| crystal | functional | remark | log10 of the backward rate constant in s⁻¹ (300 °C, per site at unit coverages) |
|---|---|---|---|
| reaction Ir(C2H4)2(Cp)* + H* → Ir(C2H4)2* + CpH* on Ir(211) | harmonic transition-state theory on r2SCAN+rVV10//rev-vdW-DF2 | the same calculation in rev-vdW-DF2 missed its lab check on barriers; a lower path, on which other bonds change too, may exist; the path's real top is probably higher; only an estimate, as no saddle converged | -8.3 |